Computed values

tetragonal HfO3Sr (P4/mbm) / r2SCAN / volume per atom 13.7 Å3/atom
hexagonal CsI3Ti (P63/mmc) / r2SCAN+rVV10 / volume per atom 38.9 Å3/atom